First-principles data

optB88-vdW//rev-vdW-DF2 predicts that the reaction H2* → 2 H* on Mo(110) precovered with 1.8 CH2CHCH2 per nm² (1.12 nm² cell) (remark: not checked against measurements) has a reaction energy with each species adsorbed separately of -1.09 eV.

RPBE//rev-vdW-DF2 gives the elementary step CH3CH(CH)NC(CH3)NCH(CH2)CH3* + O* → CH3CH(CH)NC(CH3)NCH(CH)CH3* + OH* on Co(0001) (remark: not checked against measurements) a reaction energy with each species adsorbed separately of 0.10 eV.

ωB97M-V//r2SCAN+rVV10 predicts that the reaction N-H* + B2H6 → N-B2H5* + H2 (first ligand exchange) on β-Si3N4(0001) bearing 6.0 NH2 groups and 6.0 NH groups per nm² (1.50 nm² simulation cell) (remark: not checked against measurements; other bonds change too) has an energy change on going from the separated reactants to the separated products of -0.64 eV, an E(adsorbed products) − E(separated reactants), before desorption of -0.71 eV and a desorption energy of the gaseous product of 0.07 eV.

optB88-vdW//rev-vdW-DF2 predicts that the reaction SiF3N(CH3)2* → SiF2N(CH3)2* + F* on Co/Si-terminated CoSi(100) (remark: not checked against measurements) has a reaction energy with each species adsorbed separately of -0.68 eV.

RPBE//rev-vdW-DF2 predicts that the dissociation of Ta(NH2)F2* into Ta(NH)F2* and H* on N-terminated ε-TaN(10-11) (remark: this method puts whole depositions too far uphill) has a reaction energy with each species adsorbed separately of -1.00 eV.

optB88-vdW//rev-vdW-DF2 predicts that the reaction SiBr* → Br* + Si* on Si-terminated Mo3Si(110) (remark: not checked against measurements) has a reaction energy with each species adsorbed separately of -0.20 eV.

r2SCAN+rVV10//rev-vdW-DF2 gives the reaction CF3C(O)O* → CF2C(O)O* + F* on Rh(211) (remark: not checked against measurements; the slab's lower magnetic state isn't used) a reaction energy with each species adsorbed separately of -0.48 eV.

optB88-vdW//r2SCAN+rVV10 predicts that the reaction SiH2I2 → SiHI2* + H* on clean Cu(111) (0.88 nm² periodic slab model) (remark: not checked against measurements) has an E(adsorbed products) − E(separated reactants) of -1.11 eV.

rev-vdW-DF2 gives the elementary step *W((CH3)3CN)(N(CH3)2) → *W(N(CH3)2) + *(CH3)3CN over W(110) (remark: this method puts whole depositions too far uphill) a reaction energy with each species adsorbed separately of 0.12 eV.

rev-vdW-DF2 gives scission of surface-bound Al(CH3)2 into surface-bound Al(CH3) and CH3 on Ru(10-11) (remark: this method puts whole depositions too far uphill) a reaction energy with each species adsorbed separately of -0.93 eV.

RPBE//rev-vdW-DF2 gives CH3CHCH3(a) → CH3CHCH2(a) + H(a) on the Si-terminated (111) face of TiSi2, Strukturbericht C54 (remark: not checked against measurements) a reaction energy with each species adsorbed separately of 0.62 eV.

rev-vdW-DF2 predicts that dissociation of adsorbed SiClF into SiF* and Cl* on Si-terminated t-MoSi2(112) (tetragonal) (remark: not checked against measurements; the surface itself rearranges) has a reaction energy with each species adsorbed separately of -0.19 eV.

r2SCAN on r2SCAN+rVV10 geometries gives the reaction Hf-O + H2O → Hf-OH + H-O of one molecule with one Hf-O bond in amorphous Hf2Si2O5N2 (at one 2.11 Å bond picked as typical, with the attacked Hf bonded to 4 O and 2 N, and the leaving O to 1 Si and 2 Hf at angles of 97° and 100° to the bond) (remark: the same calculation in r2SCAN+rVV10 missed its lab check on reaction energies; a learned potential made the glass; other bonds change too; the search is unsure in glasses with a metal; the attacked bond doesn't fully break) an energy change on reaction, starting from the free gas and the gas-free glass (negative when favoured) of 0.20 eV.

rev-vdW-DF2 gives the reaction cyclo[CH2CH2CHCHCH]* → CpH* + H* on Pt(111) (remark: not checked against measurements) a reaction energy with each species adsorbed separately of -0.23 eV.

optB88-vdW//rev-vdW-DF2 gives AlBrCl* dissociation to AlCl* + Br* on the Al3Sc(111) surface exposing both Al and Sc (remark: this method puts whole depositions too far uphill) a reaction energy with each species adsorbed separately of -0.12 eV.

optB88-vdW//r2SCAN+rVV10 predicts that the reaction O-H* + SiMe(NMe2)3 → O-SiMe(NMe2)2* + HNMe2 (SiMe(NMe2)3 = tris(dimethylamino)(methyl)silane) on OH-terminated amorphous SiO2 (4.1 OH nm⁻²) (1.45 nm² periodic slab model) (remark: not checked against measurements; one patch of a glass that a learned potential made; the slab has a lower form) has an E(adsorbed products) − E(separated reactants) of -1.79 eV, a ΔEr for non-interacting reactants going to non-interacting products of -1.46 eV and a desorption energy of the gaseous by-product of 0.32 eV.

RPBE//rev-vdW-DF2 predicts that HCO* dissociation to CH* + O* on the NiAl(110) surface exposing both Al and Ni (remark: not checked against measurements) has a reaction energy with each species adsorbed separately of -0.80 eV.

RPBE//rev-vdW-DF2 predicts that the reaction Al(N(CH3)2)2* + TiCl4* → Al(N(CH3)2)2Cl* + TiCl3* on Al-terminated γ-TiAl(110) (remark: this method puts whole depositions too far uphill; may include the slab's own magnetism) has a reaction energy with each species adsorbed separately of 0.12 eV.

r2SCAN+rVV10 predicts that the etch step *Zr + *OH + HBr(g) → *Zr-Br + H2O(g) (HBr turning OH into H2O) on hydroxylated m-ZrO2(-111) [4.5 bridging OH nm⁻²] (in-plane supercell area: 1.33 nm2) (remark: not checked against measurements) has an energy change of reaction, separated reactants to products after desorption of -0.75 eV.

rev-vdW-DF2 on r2SCAN+rVV10 geometries gives the reaction Si-H + HF → Si-F + H2 of one molecule with one Si-H bond in a-Si:H supercell of composition H12Si108 (hydrogen atomic fraction 10%) (at one 1.5 Å bond picked for a low product, with the attacked Si bonded to 1 H and 3 Si, and the leaving H to 1 Si) (remark: the same calculation in r2SCAN+rVV10 missed its lab check on reaction energies; a learned potential made the glass; some cells of the glass have a lower form) an energy change on reaction (starting from the free gas and the empty glass, by-product lost to the gas phase, negative if energetically favoured) of -1.10 eV.

r2SCAN+rVV10//rev-vdW-DF2 predicts that CNH2* dissociation to CNH* + H* on the TiN(100) surface exposing both N and Ti (remark: not checked against measurements) has a reaction energy with each species adsorbed separately of 0.06 eV.

PBE0-D3(BJ) on r2SCAN+rVV10 geometries gives the reaction Si-OH + H2 → Si-H + H2O of one molecule with one Si-OH bond in amorphous SiO2 with one OH group to six Si (modelled as Si36O75H6) (at one 1.62 Å bond picked as typical, with the attacked Si bonded to 4 O, and the leaving O to 1 H and 1 Si at an angle of 124° to the bond) (remark: the same calculation in r2SCAN+rVV10 missed its lab check on reaction energies; the glass is a bond-switching model) an energy change on reaction (starting from the free gas and the empty glass, by-product lost to the gas phase, negative if energetically favoured) of 1.04 eV.

r2SCAN+rVV10 predicts that the etch step (*Ge)SiCl3 → *GeCl + SiCl2(g) (SiCl2 leaving; once the site has reacted with 2 Cl2) on Si0.5Ge0.5(100)(2×1) with two Cl per dimer (one on each atom) (at the Si that starts bonded to Cl at 2.07, Cl at 2.07, Cl at 2.08, Cl at 2.69 and Ge at 2.55 Å, whose 2.07 Å bond breaks, whose 2.55 Å bond breaks, 1.22 nm² cell) (remark: this method missed its lab check on desorption; includes the strain of a crowded layer; may include the relief of strain in an etched pit; one random arrangement of the alloy; other bonds change too) has a ΔE for the reaction giving separated products of 1.26 eV and a desorption energy of the gas-phase product of 0.31 eV.

rev-vdW-DF2//r2SCAN+rVV10 gives the etch step (*Si)SiF3 + HF(g) + H2O(g) → *SiH + H2O(g) + SiF4(g) (HF breaking the last Si-Si back bond, with H2O as the proton's relay; once the site has reacted with 2 HF) on Si(111) with every top Si atom bearing a single H (in-plane supercell area: 1.15 nm2) (remark: not checked against measurements; the product probably lies well above its usual form) an energy change of reaction, separated reactants to products after desorption of -0.89 eV.